SiOCH model surface of methylated a-SiO2 (2.8 Si-CH3/nm², 1.4 OH/nm²), p-toluidine adsorbed, 1.45 nm² of surface per supercell | r2SCAN+rVV10 (remark: one patch of a glass that a learned potential made; the slab may have a lower form) | shortest adsorbate–surface N–H distance (N of the adsorbate, H of the surface): 1.91 angstrom | shortest adsorbate–surface H–O distance (H of the adsorbate, O of the surface): 2.29 angstrom | total Bader charge of the adsorbed molecule: 0.06 e